Formula & System & Functional & Remark & Energy referenced to the polar Pca21 film [meV per formula unit] \\
\hline
tetragonal polymorph of HfO$_{2}$ (P42/nmc) & -2% biaxial strain relative to the polar phase's (101) plane, lowest-energy orientation for this phase & r2SCAN & the same calculation in r2SCAN+rVV10 missed its lab check & 83.8 \\
Ge-doped tetragonal ZrO$_{2}$ (P42/nmc) with 6.25% of the cation sites substituted & Zr$_{30}$Ge$_{2}$O$_{64}$ SQS supercell, one configuration, matched to the polar phase's (111) plane at -1% biaxial strain, own lowest-energy orientation & r2SCAN+rVV10 & this method missed its lab check & -25.8 \\